{"formula": "O interstitial in 4:1:1 (In:Ga:Zn) amorphous In-Ga-Zn oxide", "case": "site with a peroxo group for q = 0, binding Zn (2.01 Å) and two In (2.21, 2.65 Å) through one O, and two In (2.20, 2.26 Å) through the other", "xc": "HSE06", "remark": "a learned potential made the glass; not checked against measurements, and a related check on crystals missed; a single hole may be bound too weakly; one site in one model; includes a lasting rearrangement of the glass", "correlation energy U including structural relaxation [eV]": -0.99}
{"formula": "N on O's site in amorphous In-Zn oxide (In:Zn = 5:1)", "case": "at an O site originally bonded to In at 2.09 Å, In at 2.10 Å, In at 2.16 Å", "xc": "HSE06 (relaxed in HSE06)", "remark": "a learned potential made the glass; not checked against measurements, and a related check on crystals missed; one site in one model; may include the glass's own relaxation", "correlation energy U including structural relaxation [eV]": -1.09}
{"formula": "a C dangling bond (backed by three Si) near the interface of SiO2 on the polar faces of 4H-SiC", "case": "0.9 Å into the 4H-SiC from interface 2, the C face, (000-1), of 4H-SiC against SiO2", "xc": "HSE06", "remark": "one site in one model; this method failed its lab check", "defect effective U parameter centered on charge state 0 [eV]": 2.00}
{"formula": "an N dangling bond (backed by two Si) near the interface of Si3N4 on Si(111)", "case": "0.8 Å into the amorphous Si3N4 from interface 1", "xc": "TASK", "remark": "one site in one model; a nearby site is lower; a lower state of another sort isn't counted; the same calculation in HSE06 missed its lab check", "defect effective U parameter centered on charge state 0 [eV]": 1.87}
{"formula": "O vacancy near the SiO₂/Si₃N₄ interface", "case": "site in the amorphous Si₃N₄ film, 0.4 Å off interface 2, CN = 2 (Si)", "xc": "HISS", "remark": "one site in one model; the same calculation in HSE06 missed its lab check", "defect effective U parameter centered on charge state +1 [eV]": -1.06}
{"formula": "SiO₂ with incorporated nitrogen on Si(001)", "case": "Si dangling bond (backed by three Si, a model of the Pb1 centre) near the interface, distance from interface 2 into the Si: 0.6 Å", "xc": "HISS", "remark": "one site in one model; the same calculation in HSE06 failed its lab check", "defect effective U parameter centered on charge state 0 [eV]": 1.26}
{"formula": "self-localized holes in the peroxide configuration (q = +2) in an amorphous In-Zn-O network with 1 In to every 2 Zn", "case": "on atoms within a few Å of an O site at the top of the valence band, originally bonded to Zn at 1.99 Å, In at 2.12 Å, In at 2.41 Å, Zn at 2.49 Å", "xc": "HSE06 (relaxed in HSE06)", "remark": "a learned potential made the glass; not checked against measurements, and a related check on crystals missed; one site in one model; includes a lasting rearrangement of the glass; a lower form of another sort isn't counted", "correlation energy U including structural relaxation [eV]": -0.88}
{"formula": "interstitial O near the interface of amorphous HfO2 on amorphous InGaZnO4", "case": "1.4 Å into the amorphous InGaZnO4 from interface 1, bonded to 1 O at charge +2, bonded to 1 Ga + 3 Zn at charge -2", "xc": "HSE06", "remark": "one site in one model; includes a wider rearrangement of the stack; the defect moves or rebonds away from this site; this method missed its lab check", "defect effective U parameter centered on charge state 0 [eV]": 1.68, "defect effective U parameter centered on charge state -1 [eV]": -0.70}
{"formula": "substitutional N at the O site in a-InGaZnO with In:Ga:Zn = 2:1:2", "case": "at an O site with original Zn–O bonds of 1.93 and 1.93 Å and In–O bonds of 2.16 and 2.22 Å", "xc": "HISS", "remark": "a learned potential made the glass; not checked against measurements, and a related check on crystals missed; a single hole may be bound too weakly; one site in one model", "correlation energy U including structural relaxation [eV]": 0.11}
{"formula": "O_i in a-InGaZnO₄ (quench rate 270 K/ps)", "case": "at a site where it rests at charge 0 as a peroxide ion, with O bonded to Ga at 2.10 Å, In at 2.19 Å, Ga at 2.28 Å, and O bonded to In at 2.22 Å, In at 2.24 Å", "xc": "DD-PBE0", "remark": "a learned potential made the glass; not checked against measurements, and a related check on crystals missed; a single hole may be bound too weakly; one site in one model; includes a lasting rearrangement of the glass", "correlation energy U including structural relaxation [eV]": -0.45}
{"formula": "oxygen vacancy (V_O) close to the interface between amorphous Al₂O₃ and amorphous In₃GaZn₂O₈", "case": "d = 2.3 Å from interface 1 into a-In₃GaZn₂O₈, first shell 2 Ga / 1 Zn", "xc": "HSE06", "remark": "one site in one model; includes a wider rearrangement of the stack; not converged with the cell's size; a lower structure may be missing; this method missed its lab check", "defect effective U parameter centered on charge state +1 [eV]": -1.51}
{"formula": "interstitial O in amorphous In-Ga-Zn oxide (In:Ga:Zn = 2:1:3)", "case": "at a site where it rests at charge 0 as a peroxide ion, with O bonded to Zn at 1.99 Å, Zn at 2.01 Å, Zn at 2.41 Å, and O bonded to Zn at 2.05 Å, Zn at 2.18 Å, In at 2.27 Å", "xc": "DD-PBE0", "remark": "a learned potential made the glass; not checked against measurements, and a related check on crystals missed; a single hole may be bound too weakly; one site in one model; includes a lasting rearrangement of the glass", "correlation energy U including structural relaxation [eV]": -0.56}
{"formula": "N dopant at the O site of amorphous In-Ga-O with cation ratio In:Ga = 1:1", "case": "oxygen position formerly bound to one gallium (1.81 Å) and two indium atoms (2.05, 2.21 Å)", "xc": "HSE06", "remark": "a learned potential made the glass; not checked against measurements, and a related check on crystals missed; a single hole may be bound too weakly; one site in one model", "correlation energy U including structural relaxation [eV]": -0.22}
{"formula": "N dopant at the O site of amorphous Ga-Zn-O with cation ratio Ga:Zn = 1:2", "case": "at an O position whose bonds to Zn were 1.95, 1.97, 2.00 and 2.02 Å long before the defect was created", "xc": "HSE06", "remark": "a learned potential made the glass; not checked against measurements, and a related check on crystals missed; a single hole may be bound too weakly; one site in one model", "correlation energy U including structural relaxation [eV]": 0.66}
{"formula": "oxygen vacancy (V_O) close to the interface between amorphous HfO₂ and amorphous InGa₃Zn₂O₈", "case": "d = 5.0 Å from interface 1 into a-InGa₃Zn₂O₈, first shell 2 Ga / 1 Zn", "xc": "r²SCAN", "remark": "one site in one model; includes a wider rearrangement of the stack; a lower structure may be missing; the same calculation in HSE06 missed its lab check", "defect effective U parameter centered on charge state +1 [eV]": -2.03}
{"formula": "interstitial oxygen in amorphous In₂O₃", "case": "at a site where it rests at charge 0 as a peroxide ion, with O bonded to In at 2.20 Å, In at 2.49 Å, In at 2.58 Å, In at 2.65 Å, and O bonded to In at 2.21 Å, In at 2.27 Å, In at 2.31 Å", "xc": "HISS", "remark": "a learned potential made the glass; not checked against measurements, and a related check on crystals missed; a single hole may be bound too weakly; one site in one model", "correlation energy U including structural relaxation [eV]": -1.02}